DFT results

Q: What does rev-vdW-DF2//r²SCAN+rVV10 give for the reaction GeH4(g) + Cl* → H* + GeH3Cl(g) (exchange with a surface group; the two bonds swap partners) at a surface Si atom on Cl-terminated Si(001)-(2×1) under −3.0% in-plane strain (2.22 nm² cell) (remark: not checked against measurements)?
A: The activation barrier from the adsorbed state is 1.64 eV, the relative energy of the transition state (zero = separated reactants) is 1.50 eV and the ΔE‡_rev (adsorbed products) is 1.04 eV.